DFT results

An In atom (neighbours O at 2.03, 2.09, 2.13 and 2.24 Å; nearest metal In at 2.90 Å; 2.02 Å from the defect) at an O vacancy holding one H (charge 0; as H on metal; the missing O was bonded to 2 In and 1 Ga; nearest metals In at 2.0 Å, In at 2.1 Å, In at 3.4 Å, In at 3.5 Å and In at 3.7 Å) in amorphous InGaO_x (In/Ga = 3/1) was studied in DFT-r2SCAN (remark: not checked against measurements; a learned potential made the glass; this method's Ga and In couplings were 30 to 70% too small in two measured radicals; the isotropic part lacks core polarization; this form is never the stable one in HSE06), where its isotropic ¹¹⁵In hyperfine coupling equals 1443 MHz, its principal ¹¹⁵In hyperfine value (smallest in size) equals 1376 MHz, its principal ¹¹⁵In hyperfine value (middle in size) equals 1384 MHz and its principal ¹¹⁵In hyperfine value (largest in size) equals 1569 MHz.

Within HSE06 on r²SCAN geometries, an In atom (neighbours O at 2.05, 2.09, 2.18, 2.24 and 2.25 Å; nearest metal In at 3.13 Å; 2.4 Å from the defect) at an O vacancy (charge +1; the missing O was bonded to 2 In and 1 Ga; nearest metals Ga at 1.7 Å, In at 1.9 Å, In at 2.4 Å, Zn at 3.2 Å and Zn at 3.3 Å) in amorphous InGaZnO4 cooled from the melt at 3 K/ps (remark: not checked against measurements; a learned potential made the glass; this method's Ga and In couplings were 30 to 70% too small in two measured radicals; the isotropic part lacks core polarization; this form is never the stable one in HSE06) is found to have an isotropic ¹¹⁵In hyperfine coupling of -17.4 MHz, a principal ¹¹⁵In hyperfine value (smallest in size) of -15.1 MHz, a principal ¹¹⁵In hyperfine value (middle in size) of -18.1 MHz and a principal ¹¹⁵In hyperfine value (largest in size) of -18.9 MHz.